Calculated properties

Q: What does r2SCAN+rVV10 give for Te substituting for Se (next to 2 Ir and 1 Ni) in IrNiSe4 (space group C2/m) (1 in 24)?
A: The density of states N(E) averaged over approximately EF ± 0.4 eV is 0.409 states/eV per atom.

Q: What does DFT (PBEsol) give for a neutral P vacancy (8-fold site) in Co7P4 (space group P-6m2) (33-atom cell)?
A: The density of states N(E) averaged over approximately EF ± 0.4 eV is 0.921 states/eV per atom, the spin polarisation of the electronic states near the Fermi level is -27.68 %, the cell spin magnetic moment is 7.713 Bohr magnetons and the highest spin magnetic moment among all atomic sites is 1.663 Bohr magnetons.

Q: What does HSE06 hybrid DFT give for an As-on-Ge substitution (AsGe) (site 2 of 3) in Pt3ZrCa2Ge4 (space group P-4m2, no. 115) (doped with 12.5% arsenic)?
A: The density of states N(E) averaged over approximately EF ± 0.4 eV is 0.332 states/eV per atom.

Task: estimate the r2SCAN meta-GGA result for NiCoB (space group Fdd2, no. 43).
Answer: density of states N(E) averaged over approximately EF ± 0.4 eV 0.792 states/eV per atom

Task: estimate the r2SCAN meta-GGA result for a Ga-on-Sn substitution (GaSn) (10-fold site) in Sn4AgPd2 (space group R-3m, no. 166) (substituted fraction x = 1/16).
Answer: density of states N(E) averaged over approximately EF ± 0.4 eV 0.368 states/eV per atom

Task: estimate the BEEF-vdW result for a neutral Pt vacancy in VRuCoPt (space group Pmmm) (32-atom cell).
Answer: density of states N(E) averaged over approximately EF ± 0.4 eV 0.979 states/eV per atom

Q: What does DFT-LDA give for the neutral Au self-interstitial (Au(i)) in AlAu3Pd (space group C2/m, no. 12) (30-atom supercell)?
A: The density of states N(E) averaged over approximately EF ± 0.4 eV is 0.301 states/eV per atom.

Task: estimate the DFT (PBEsol) result for ScMg15 (space group P-6m2, no. 187).
Answer: density of states N(E) averaged over approximately EF ± 0.4 eV 0.500 states/eV per atom

Task: estimate the DFT (PBEsol) result for Ga3U (space group Pm-3m, no. 221).
Answer: density of states N(E) averaged over approximately EF ± 0.4 eV 1.256 states/eV per atom and highest spin magnetic moment among all atomic sites 1.905 Bohr magnetons
As measured, it has an ordered moment of 0.72 μB (Cu3Au type, for U, 4.2 K, neutron diffraction).

Q: What does SCAN give for cubic NbBaO3?
A: The density of states N(E) averaged over approximately EF ± 0.4 eV is 0.258 states/eV per atom.

Q: What does HSE06 hybrid DFT give for Zr2Ti4TaMoGe4 (space group I4mm)?
A: The density of states N(E) averaged over approximately EF ± 0.4 eV is 0.553 states/eV per atom and the enthalpy of mixing ΔH_mix from the P4mm end members ZrTi2TaGe2 and ZrTi2MoGe2 is 7.692 meV per atom.

Task: estimate the vdW-DF3-opt1 result for a neutral Sb interstitial in Ba6RhSb2 (space group P31m) (27-atom cell).
Answer: density of states N(E) averaged over approximately EF ± 0.4 eV 0.714 states/eV per atom

Q: What does DFT (PBEsol) give for ordered Ta0.25Nb0.75Mo (space group Pmmm, no. 47)?
A: The density of states N(E) averaged over approximately EF ± 0.4 eV is 0.689 states/eV per atom.

Q: What does MS1 give for SnAuMg2 (space group P4/mmm, no. 123)?
A: The density of states N(E) averaged over approximately EF ± 0.4 eV is 0.319 states/eV per atom.

Task: estimate the r2SCAN meta-GGA result for Zn substituting for Mn (next to 6 Fe and 6 Mn) in Mn2Fe5Co (space group P3m1) (12.5% Zn).
Answer: density of states N(E) averaged over approximately EF ± 0.4 eV 0.882 states/eV per atom, spin polarisation of the electronic states near the Fermi level -67.49 %, cell spin magnetic moment 88.43 Bohr magnetons and highest spin magnetic moment among all atomic sites 3.597 Bohr magnetons

Q: What does r2SCAN meta-GGA give for a Sc-on-Pt substitution (ScPt) (11-fold site) in Pt2Si (space group P31m, no. 157) (substituted fraction x = 1/18)?
A: The density of states N(E) averaged over approximately EF ± 0.4 eV is 0.202 states/eV per atom.

Task: estimate the HSE06 hybrid DFT result for V substituting for Nb in Nb2NiSi2 (space group Immm) (25% V).
Answer: density of states N(E) averaged over approximately EF ± 0.4 eV 0.250 states/eV per atom

Task: estimate the r2SCAN+SOC result for a neutral Ta-site vacancy (VTa) (site 2 of 3) in NbTa5C6 (space group P-3m1, no. 164) (48-atom supercell).
Answer: density of states N(E) averaged over approximately EF ± 0.4 eV 0.290 states/eV per atom

Task: estimate the vdW-DF2 result for a neutral Te-site vacancy (VTe) (6-fold site) in BiSb2Te4 (space group R-3m, no. 166) (28-atom supercell).
Answer: density of states N(E) averaged over approximately EF ± 0.4 eV 0.224 states/eV per atom

Q: What does DFT (PBEsol) give for an In-on-Ru substitution (InRu) in WC-type RuB (substituted fraction x = 1/18)?
A: The density of states N(E) averaged over approximately EF ± 0.4 eV is 0.324 states/eV per atom.

Q: What does HSEsol give for Sn4GeSi7 (space group Cm, no. 8)?
A: The density of states N(E) averaged over approximately EF ± 0.4 eV is 0.031 states/eV per atom.

Q: What does r2SCAN meta-GGA give for Bi2Y6Sb3Te (space group P-1, no. 2)?
A: The density of states N(E) averaged over approximately EF ± 0.4 eV is 0.212 states/eV per atom.

Q: What does HSE06 hybrid DFT give for CaMgAu2 (space group P4/mmm)?
A: The density of states N(E) averaged over approximately EF ± 0.4 eV is 0.342 states/eV per atom.

Q: What does HSE06 hybrid DFT give for B6C (space group R-3m, no. 166)?
A: The density of states N(E) averaged over approximately EF ± 0.4 eV is 0.093 states/eV per atom.